When the (100) monoclinic Ag3Sn4Se8 surface in C2/m is calculated with r2SCAN+rVV10, the surface energy per unit area is 0.48 J/m².

We ran r2SCAN+U on the (110) surface of MnV2O5 in Cmcm and found that its surface energy per unit area is 0.84 J/m².

When the (110) one-dimensional long-period superstructure PdCu3 surface in P4/mmm is calculated with r2SCAN meta-GGA, the surface energy per unit area is 1.82 J/m².

We ran r2SCAN+D4 on the (10-3) monoclinic Bi3SbS6 surface in P2_1/m and found that its surface energy per unit area is 0.29 J/m².

When the (100) tetragonal MnCo2Ga4 surface in P4/mmm is calculated with r2SCAN meta-GGA, the surface energy per unit area is 1.48 J/m².

We ran r2SCAN meta-GGA on the (001) orthorhombic RbPdCd3 surface in Imma and found that its surface energy per unit area is 0.50 J/m².

We ran r2SCAN meta-GGA on the (1-32) triclinic Ag15CuAl16Se8S24 surface in P1 and found that its surface energy per unit area is 0.52 J/m².

When the (10-1) monoclinic PdGa15Ge4Sb8Te4 surface in Cm is calculated with r2SCAN+rVV10, the surface energy per unit area is 0.70 J/m².

We ran r2SCAN meta-GGA on the (10-12) trigonal TiTaC surface in P3m1 and found that its surface energy per unit area is 2.40 J/m².

We ran r2SCAN meta-GGA on the (11-1) wolframite indium niobate surface and found that its surface energy per unit area is 0.99 J/m².

When the (010) orthorhombic ZrAuZn2 surface in Cmcm is calculated with r2SCAN meta-GGA, the surface energy per unit area is 1.43 J/m².

We ran r2SCAN meta-GGA on the (10-14) rhombohedral Sc4HfN4 surface in R-3m and found that its surface energy per unit area is 1.87 J/m².

When the (103) tetragonal TbNi2P2 surface in I4/mmm (non-spin-polarized) is calculated with r2SCAN meta-GGA, the surface energy per unit area is 1.10 J/m².

We ran r2SCAN meta-GGA on the (100) surface of Ba2Si5N8 in Pmn21 and found that its surface energy per unit area is 1.76 J/m².

We ran r2SCAN+U+rVV10 on the (100) surface of CaMo2O4 in Fd-3m and found that its surface energy per unit area is 1.48 J/m².

We ran r2SCAN meta-GGA on the (11-20) surface of 2H-AgInO2 in P63/mmc and found that its surface energy per unit area is 1.03 J/m².

When the (331) cubic Sc2OsZn surface in Fm-3m is calculated with r2SCAN meta-GGA, the surface energy per unit area is 1.71 J/m².

We ran r2SCAN meta-GGA on the (101) tetragonal Ti2WB2 surface in P4/mbm and found that its surface energy per unit area is 3.34 J/m².

We ran r2SCAN meta-GGA on the (110) tetragonal double perovskite strontium zinc tungstate surface and found that its surface energy per unit area is 1.13 J/m².

When the (10-11) hexagonal Pd2BiTe surface in P-6m2 is calculated with r2SCAN+rVV10, the surface energy per unit area is 0.87 J/m².

When the (001) tetragonal CePt3B surface in P4mm is calculated with r2SCAN meta-GGA, the surface energy per unit area is 1.38 J/m².

When the (0001) trigonal LiGdCu2Sb2 surface in P3m1 is calculated with r2SCAN meta-GGA, the surface energy per unit area is 0.51 J/m².

We ran r2SCAN meta-GGA on the (110) cubic strontium germanate surface in Pm-3m and found that its surface energy per unit area is 1.39 J/m².

When the (0001) surface of LiAg3Au3 in P63/m is calculated with r2SCAN meta-GGA, the surface energy per unit area is 0.87 J/m².

When the (112) monoclinic CaLa2GeO6 surface in P2_1/c is calculated with r2SCAN meta-GGA, the surface energy per unit area is 0.94 J/m².

When the (20-21) Mo2GaC MAX phase surface is calculated with r2SCAN meta-GGA, the surface energy per unit area is 1.86 J/m².

We ran r2SCAN+rVV10 on the (010) monoclinic Mg2ZnS3 surface in Cc and found that its surface energy per unit area is 0.71 J/m².

We ran r2SCAN+rVV10 on the (22-1) monoclinic BiSb15Br48 surface in Cm and found that its surface energy per unit area is 0.18 J/m².

We ran DFT (PBEsol) on the (10-13) trigonal Sc2Zr3N4 surface in P-3m1 and found that its surface energy per unit area is 1.53 J/m².

When the (21-30) hexagonal tantalum nitride surface in P-62m is calculated with r2SCAN+rVV10, the surface energy per unit area is 3.43 J/m².

We ran r2SCAN meta-GGA on the (112) monoclinic Pd8InSb2 surface in C2/m and found that its surface energy per unit area is 1.15 J/m².

When the (100) tetragonal magnesium indium sulfide surface in P4_122 is calculated with r2SCAN meta-GGA (remark: may be polar), the surface energy per unit area is 0.65 J/m².